Computed values

[r2SCAN+rVV10] PdCrTe4 in C2/m: calculated energy gap = 0.0 eV
[r2SCAN+rVV10] rhombohedral SrSn3Br8 in R-3m, No. 166: in-plane (ab) hole effective mass = 1.1 m_0, c-axis hole mass m_h,c = 1.6 m_0
[r2SCAN+rVV10] Ba2AgAuAs2 in P-6m2: DOS(E_F) (with SOC) = 0.016 per eV per atom
[DFT (r2SCAN)] tetragonal PtZnGa in P4/nmm, No. 129: ε_1 at 633 nm = -21, absorptive part ε_2 of the complex permittivity for 633 nm light = 9.9
[DFT (r2SCAN)] hexagonal Eu3N2Cl in P63/mmc, No. 194: N magnetic moment = -0.24 μB
[DFT (r2SCAN)] trigonal Pd2Au7 in P-31m, No. 162: Pd 4d partial density of states at the Fermi level per eV per Pd atom = 0.42, Au 5d partial density of states at the Fermi level per eV per Au atom = 0.087
[DFT (r2SCAN)] tetragonal TiCu2P in I41/amd, No. 141: bulk elastic modulus = 168 GPa
[DFT (r2SCAN)] cubic MgRhPdSb in F-43m, No. 216: absorptive part of the interband relative permittivity at 3 eV = 15, absorptive part of the interband relative permittivity at 5 eV = 5.3
[DFT (r2SCAN)] V5B2S in I4/mcm: atomic volume = 11 Å^3/atom
[DFT (r2SCAN)] hexagonal LaPdAs in P-6m2, No. 187: reflectivity (450 nm) = 45 %, reflectivity (550 nm) = 44 %, reflectivity (633 nm) = 54 %, reflectivity (650 nm) = 54 %
[DFT (r2SCAN)] paramelaconite (Cu4O3): mean Bader atomic volume of copper = 12.6 Å3, mean Bader atomic volume of oxygen = 10.8 Å3
[DFT (r2SCAN)] trigonal Zn7Ga4Al in P-3m1, No. 164: ε_1 at 633 nm = -40, absorptive part ε_2 of the complex permittivity for 633 nm light = 23
[r2SCAN+rVV10 shifted to the HSE06 gap] NaBiMgBr6 in P-31c: energy at which direct absorption first reaches 1 per micrometre = 4.47 eV, calculated excess of the optical onset over the energy gap = 0.25 eV, energy at which direct absorption first reaches 10 per micrometre = 4.51 eV, α_dir(589 nm) = 0.00 per μm, theoretical maximum power conversion efficiency of a 0.5 μm thick solar cell from direct absorption = 0.0 %
[DFT (r2SCAN)] tetragonal ThOs2Ge2 in I4/mmm, No. 139: worst-axis resistivity scaling figure of merit ρ_0 × λ = 23.3 ×10⁻¹⁶ Ω m²
[DFT (r2SCAN)] rooseveltite (bismuth orthoarsenate): shear modulus μ = 41.8 GPa, E-modulus = 108 GPa, lateral contraction ratio ν = 0.29, D_calc = 7.14 g/cc, bulk modulus = 83.0 GPa, universal anisotropy factor A_U = 0.70; vs experimental value: density = 7.01 g/cm³ (rooseveltite)
[DFT (r2SCAN)] cubic Ca4Ag3F12 in Im-3, No. 204: EFG V_zz (Ag) = 6.19 ×10²¹ V/m², η_Q(Ag) = 0.29, EFG V_zz (Ca) = 1.57 ×10²¹ V/m², η_Q(Ca) = 0.00, size of the Ca NMR quadrupolar coupling C_Q = 1.55 MHz, max. NQR freq. (Ca) = 0.332 MHz
[DFT (r2SCAN)] orthorhombic Ba2Pd3Ga5 in Ibam, No. 72: electron occupation of the 5p subshell per barium atom = 5.9, E_F-referenced center of mass of the occupied Ba 5p partial DOS = -13.30 eV, electron occupation of the 4d subshell per palladium atom = 9.3, E_F-referenced center of mass of the occupied Pd 4d partial DOS = -3.14 eV, electron occupation of the 4s subshell per gallium atom = 1.3, E_F-referenced center of mass of the occupied Ga 4s partial DOS = -6.05 eV
[DFT (r2SCAN)] cubic UNpMnFe in F-43m, No. 216: ε_1 at 633 nm = 3.3, absorptive part ε_2 of the complex permittivity for 633 nm light = 48
[GW (G0W0@r2SCAN)] orthorhombic aluminium thiophosphate in P222, No. 16: calculated energy gap = 4.8 eV
[DFT (r2SCAN)] triclinic Pd4Sb in P-1, No. 2: density of states at the Fermi energy = 0.46 per eV per atom
[DFT (r2SCAN)] monoclinic Fe8Co2Ga in C2/m, No. 12: atomic volume = 12 Å^3/atom
[r2SCAN+rVV10] tetragonal Y6C2Bi3 in I4/mmm, No. 139: Bader partial charge averaged over Y sites = 1.67 e, Bader partial charge averaged over C sites = -2.21 e, Bader partial charge averaged over Bi sites = -1.87 e
[DFT (r2SCAN)] triclinic C24H16F4N2O4 in P-1, No. 2: r2SCAN E_g w/o SOC = 3.24 eV
[DFT (r2SCAN)] orthorhombic Ti2Nb5Ru in Pbam, No. 55, Ru-99 Moessbauer spectrometry: Ru IS vs. Ru metal = 0.02 mm/s, e²qQ for Ru = -0.56 mm/s, EFG V_zz (Ru) = -7.23 ×10²¹ V/m², η_Q(Ru) = 0.56